body-centered cubic vanadium metal, Fuchs–Sondheimer p = 0, no grain-boundary scattering, averaged over orientations by r²SCAN + a Boltzmann size-effect model (remark: the mean free path is too short for Boltzmann transport to be reliable) => film resistivity ρ at t = 5 nm, T = 295 K 32.8 uOhm cm, film resistivity ρ at t = 10 nm, T = 295 K 31.0 uOhm cm, film resistivity ρ at t = 20 nm, T = 295 K 30.2 uOhm cm, film resistivity ρ at t = 50 nm, T = 295 K 29.8 uOhm cm
Ni3Sb [Pmmn], (001) top surface, current in that plane and perpendicular to [100], single crystal with fully diffuse surfaces, with the a axis shorter than b by r²SCAN + a Boltzmann size-effect model (remark: not checked against measurements; its bulk resistivity comes from a calculation that missed its lab check) => film resistivity ρ at t = 5 nm, T = 295 K 27.5 uOhm cm, film resistivity ρ at t = 10 nm, T = 295 K 21.6 uOhm cm, film resistivity ρ at t = 20 nm, T = 295 K 18.3 uOhm cm
D022 TaPd3 [I4/mmm], (111) top surface, current along [1-10], single crystal with fully diffuse surfaces by r²SCAN + a Boltzmann size-effect model (remark: not checked against measurements; its bulk resistivity comes from a calculation that missed its lab check) => film resistivity ρ at t = 5 nm, T = 295 K 25.0 uOhm cm, film resistivity ρ at t = 10 nm, T = 295 K 17.4 uOhm cm, film resistivity ρ at t = 20 nm, T = 295 K 13.1 uOhm cm
WC-type molybdenum monophosphide, (0001) single crystal, in-plane transport perpendicular to [11-20], fully diffuse surface scattering (p = 0) by r²SCAN + a Boltzmann size-effect model (remark: not checked against measurements; its bulk resistivity comes from a calculation that missed its lab check) => film resistivity ρ at t = 5 nm, T = 295 K 24.1 uOhm cm, film resistivity ρ at t = 10 nm, T = 295 K 18.3 uOhm cm, film resistivity ρ at t = 20 nm, T = 295 K 15.2 uOhm cm
LiPdIn2 [Fm-3m], averaged over orientations, single crystal with fully diffuse surfaces by r²SCAN + SOC + a Boltzmann size-effect model (remark: not checked against measurements; its bulk resistivity comes from a calculation that missed its lab check) => film resistivity ρ at t = 5 nm, T = 295 K 21.7 uOhm cm, film resistivity ρ at t = 10 nm, T = 295 K 15.9 uOhm cm, film resistivity ρ at t = 20 nm, T = 295 K 12.8 uOhm cm, film resistivity ρ at t = 50 nm, T = 295 K 10.9 uOhm cm
cubic AgLi2Sn [No. 216], (001) surface orientation, [110] transport direction, no grain boundaries, purely diffuse surface scattering by r²SCAN + a Boltzmann size-effect model (remark: not checked against measurements; its bulk resistivity comes from a calculation that missed its lab check) => film resistivity ρ at t = 5 nm, T = 295 K 19.8 uOhm cm, film resistivity ρ at t = 10 nm, T = 295 K 14.9 uOhm cm, film resistivity ρ at t = 20 nm, T = 295 K 12.0 uOhm cm
ThCr2Si2-type Ir2Si2Y, (100) single crystal, in-plane transport perpendicular to [010], fully diffuse surface scattering (p = 0) by r²SCAN + a Boltzmann size-effect model (remark: not checked against measurements; its bulk resistivity comes from a calculation that missed its lab check) => film resistivity ρ at t = 5 nm, T = 295 K 20.2 uOhm cm, film resistivity ρ at t = 10 nm, T = 295 K 15.7 uOhm cm, film resistivity ρ at t = 20 nm, T = 295 K 13.4 uOhm cm
hexagonal CaPt5 [No. 191], (0001) surface orientation, [11-20] transport direction, no grain boundaries, purely diffuse surface scattering by r²SCAN + a Boltzmann size-effect model (remark: not checked against measurements; its bulk resistivity comes from a calculation that missed its lab check) => film resistivity ρ at t = 5 nm, T = 295 K 29.2 uOhm cm, film resistivity ρ at t = 10 nm, T = 295 K 25.0 uOhm cm, film resistivity ρ at t = 20 nm, T = 295 K 22.7 uOhm cm
cubic InLi2Pd [No. 216], (110) surface orientation, [1-10] transport direction, no grain boundaries, purely diffuse surface scattering by r²SCAN + a Boltzmann size-effect model (remark: not checked against measurements; its bulk resistivity comes from a calculation that missed its lab check) => film resistivity ρ at t = 5 nm, T = 295 K 14.3 uOhm cm, film resistivity ρ at t = 10 nm, T = 295 K 11.5 uOhm cm, film resistivity ρ at t = 20 nm, T = 295 K 9.93 uOhm cm
body-centered cubic columbium, (001) surface orientation, [100] transport direction, no grain boundaries, purely diffuse surface scattering by r²SCAN + a Boltzmann size-effect model (remark: the phonons aren't converged) => film resistivity ρ at t = 5 nm, T = 295 K 24.2 uOhm cm, film resistivity ρ at t = 10 nm, T = 295 K 21.8 uOhm cm, film resistivity ρ at t = 20 nm, T = 295 K 20.6 uOhm cm
hexagonal BLuNi4 [No. 191], (11-20) surface orientation, [0001] transport direction, no grain boundaries, purely diffuse surface scattering by r²SCAN + a Boltzmann size-effect model (remark: not checked against measurements; its bulk resistivity comes from a calculation that missed its lab check) => film resistivity ρ at t = 5 nm, T = 295 K 14.3 uOhm cm, film resistivity ρ at t = 10 nm, T = 295 K 12.1 uOhm cm, film resistivity ρ at t = 20 nm, T = 295 K 11.0 uOhm cm
LiRuGa2 [Fm-3m], (111) top surface, current along [10-1], single crystal with fully diffuse surfaces by r²SCAN + a Boltzmann size-effect model (remark: not checked against measurements; its bulk resistivity comes from a calculation that missed its lab check) => film resistivity ρ at t = 5 nm, T = 295 K 31.2 uOhm cm, film resistivity ρ at t = 10 nm, T = 295 K 27.0 uOhm cm, film resistivity ρ at t = 20 nm, T = 295 K 25.0 uOhm cm
δ-hafnium(III) nitride, Fuchs–Sondheimer p = 0, no grain-boundary scattering, averaged over orientations by r²SCAN + SOC + a Boltzmann size-effect model (remark: not checked against measurements; its bulk resistivity comes from a calculation that missed its lab check) => film resistivity ρ at t = 5 nm, T = 295 K 22.6 uOhm cm, film resistivity ρ at t = 10 nm, T = 295 K 19.2 uOhm cm, film resistivity ρ at t = 20 nm, T = 295 K 17.6 uOhm cm, film resistivity ρ at t = 50 nm, T = 295 K 16.7 uOhm cm
orthorhombic elemental gallium [No. 63], (111) single crystal, in-plane transport perpendicular to [1-10], fully diffuse surface scattering (p = 0) by r²SCAN + a Boltzmann size-effect model (remark: the lattice has imaginary phonons at 295 K in one or more functionals) => film resistivity ρ at t = 5 nm, T = 295 K 16.2 uOhm cm, film resistivity ρ at t = 10 nm, T = 295 K 12.7 uOhm cm, film resistivity ρ at t = 20 nm, T = 295 K 10.9 uOhm cm
rutile iridium(IV) oxide, (111) single crystal, in-plane transport perpendicular to [10-1], fully diffuse surface scattering (p = 0) by r²SCAN + a Boltzmann size-effect model (remark: not checked against measurements; its bulk resistivity comes from a calculation that missed its lab check) => film resistivity ρ at t = 5 nm, T = 295 K 18.4 uOhm cm, film resistivity ρ at t = 10 nm, T = 295 K 13.4 uOhm cm, film resistivity ρ at t = 20 nm, T = 295 K 10.6 uOhm cm
ZrSi2-type Ge2Lu, Fuchs–Sondheimer p = 0, no grain-boundary scattering, averaged over orientations by RPBE + a Boltzmann size-effect model (remark: not checked against measurements; its bulk resistivity comes from a calculation that missed its lab check) => film resistivity ρ at t = 5 nm, T = 295 K 40.8 uOhm cm, film resistivity ρ at t = 10 nm, T = 295 K 33.4 uOhm cm, film resistivity ρ at t = 20 nm, T = 295 K 29.6 uOhm cm, film resistivity ρ at t = 50 nm, T = 295 K 27.5 uOhm cm
orthorhombic nickel monosilicide [No. 59], upper face (101), I along [010], single grain, diffuse surfaces (p = 0), lattice parameters with a less than b by r²SCAN + a Boltzmann size-effect model (remark: not checked against measurements; its bulk resistivity comes from a calculation that missed its lab check) => film resistivity ρ at t = 5 nm, T = 295 K 26.9 uOhm cm, film resistivity ρ at t = 10 nm, T = 295 K 18.9 uOhm cm, film resistivity ρ at t = 20 nm, T = 295 K 14.6 uOhm cm
B2 BeCu, (001) surface orientation, [100] transport direction, no grain boundaries, purely diffuse surface scattering by r²SCAN + a Boltzmann size-effect model (remark: not checked against measurements; its bulk resistivity comes from a calculation that missed its lab check) => film resistivity ρ at t = 5 nm, T = 295 K 8.89 uOhm cm, film resistivity ρ at t = 10 nm, T = 295 K 6.54 uOhm cm, film resistivity ρ at t = 20 nm, T = 295 K 5.22 uOhm cm
tetragonal AgPt5Si [No. 123], (101) surface orientation, [010] transport direction, no grain boundaries, purely diffuse surface scattering by r²SCAN + a Boltzmann size-effect model (remark: not checked against measurements; its bulk resistivity comes from a calculation that missed its lab check) => film resistivity ρ at t = 5 nm, T = 295 K 24.1 uOhm cm, film resistivity ρ at t = 10 nm, T = 295 K 18.4 uOhm cm, film resistivity ρ at t = 20 nm, T = 295 K 15.4 uOhm cm
rhombohedral Ca2GePd3 [No. 166], (0001) single crystal, in-plane transport perpendicular to [11-20], fully diffuse surface scattering (p = 0) by r²SCAN + a Boltzmann size-effect model (remark: not checked against measurements; its bulk resistivity comes from a calculation that missed its lab check) => film resistivity ρ at t = 5 nm, T = 295 K 40.8 uOhm cm, film resistivity ρ at t = 10 nm, T = 295 K 30.1 uOhm cm, film resistivity ρ at t = 20 nm, T = 295 K 24.0 uOhm cm
orthorhombic AgCa [No. 63], (001) surface orientation, [100] transport direction, no grain boundaries, purely diffuse surface scattering by r²SCAN + a Boltzmann size-effect model (remark: not checked against measurements; its bulk resistivity comes from a calculation that missed its lab check) => film resistivity ρ at t = 5 nm, T = 295 K 25.1 uOhm cm, film resistivity ρ at t = 10 nm, T = 295 K 20.5 uOhm cm, film resistivity ρ at t = 20 nm, T = 295 K 17.7 uOhm cm
B19 IrMo [No. 51], (100) surface orientation, [010] transport direction, no grain boundaries, purely diffuse surface scattering by r²SCAN + a Boltzmann size-effect model (remark: not checked against measurements; its bulk resistivity comes from a calculation that missed its lab check; the phonons aren't converged) => film resistivity ρ at t = 5 nm, T = 295 K 16.4 uOhm cm, film resistivity ρ at t = 10 nm, T = 295 K 14.0 uOhm cm, film resistivity ρ at t = 20 nm, T = 295 K 12.7 uOhm cm
MgAu2Ga [P63/mmc], (11-20) top surface, current along [1-100], single crystal with fully diffuse surfaces by r²SCAN + a Boltzmann size-effect model (remark: not checked against measurements; its bulk resistivity comes from a calculation that missed its lab check) => film resistivity ρ at t = 5 nm, T = 295 K 14.1 uOhm cm, film resistivity ρ at t = 10 nm, T = 295 K 11.0 uOhm cm, film resistivity ρ at t = 20 nm, T = 295 K 9.04 uOhm cm
hexagonal rhodium monoboride, (11-20) surface orientation, [0001] transport direction, no grain boundaries, purely diffuse surface scattering by r²SCAN + a Boltzmann size-effect model (remark: not checked against measurements; its bulk resistivity comes from a calculation that missed its lab check) => film resistivity ρ at t = 5 nm, T = 295 K 14.5 uOhm cm, film resistivity ρ at t = 10 nm, T = 295 K 10.4 uOhm cm, film resistivity ρ at t = 20 nm, T = 295 K 8.12 uOhm cm